| crystal | case | method | remark | result |
|---|---|---|---|---|
| a-Al42.86N14.29O42.86 (at.%) | substitutional F impurity at the N site (F_N) | HSE06 | this method failed its lab check in oxides; a learned potential made the glass; the carrier often lies away from the defect | standard deviation of the (0/-1) charge transition level above the VBM across sites 0.26 eV |
| a-La40O60 (at.%) | N interstitial defect (N_i) | HSE06 | this method failed its lab check; a learned potential made the glass | standard deviation of the (+1/0) charge transition level above the VBM across sites 0.40 eV; standard deviation of the (0/-1) charge transition level above the VBM across sites 0.25 eV; standard deviation of the (-1/-2) charge transition level above the VBM across sites 0.27 eV; standard deviation of the (-2/-3) charge transition level above the VBM across sites 0.16 eV; standard deviation of the (+1/-1) charge transition level above the VBM across sites 0.28 eV; standard deviation of the (-1/-3) charge transition level above the VBM across sites 0.18 eV |
| amorphous Al2O3 | S on O's site | HSE06 | this method failed its lab check; a learned potential made the glass; the carrier often lies away from the defect; often metastable | standard deviation of the (0/-1) charge transition level above the VBM across sites 0.40 eV |
| a-Ti33.33O66.67 (at.%) | Fe interstitial defect (Fe_i) | HSE06 | this method failed its lab check; a learned potential made the glass | standard deviation of the (+4/+3) charge transition level above the VBM across sites 0.25 eV; standard deviation of the (+3/+2) charge transition level above the VBM across sites 0.25 eV |
| a-Hf16.67Si16.67O66.67 (at.%) | substitutional Zr impurity at the Hf site (Zr_Hf) | HSE06 | this method failed its lab check; a learned potential made the glass | standard deviation of the (+1/0) charge transition level above the VBM across sites 0.25 eV; standard deviation of the (0/-1) charge transition level above the VBM across sites 0.22 eV |
| a-La18.18Si18.18O63.64 (at.%) | Pt interstitial defect (Pt_i) | HSE06 | this method failed its lab check; a learned potential made the glass | standard deviation of the (+2/0) charge transition level above the VBM across sites 0.23 eV |
| amorphous HfO2 | interstitial Au | HSE06 | this method failed its lab check; a learned potential made the glass | standard deviation of the (+3/+2) charge transition level above the VBM across sites 0.47 eV; standard deviation of the (+2/+1) charge transition level above the VBM across sites 0.24 eV; standard deviation of the (+1/0) charge transition level above the VBM across sites 0.31 eV; standard deviation of the (0/-1) charge transition level above the VBM across sites 0.48 eV; standard deviation of the (+3/+1) charge transition level above the VBM across sites 0.33 eV; standard deviation of the (+1/-1) charge transition level above the VBM across sites 0.36 eV |
| amorphous AlN | interstitial Cu | HSE06 | this method failed its lab check in oxides; a learned potential made the glass | standard deviation of the (+2/+1) charge transition level above the VBM across sites 0.41 eV; standard deviation of the (+1/0) charge transition level above the VBM across sites 0.36 eV; standard deviation of the (0/-1) charge transition level above the VBM across sites 0.38 eV; standard deviation of the (+1/-1) charge transition level above the VBM across sites 0.32 eV |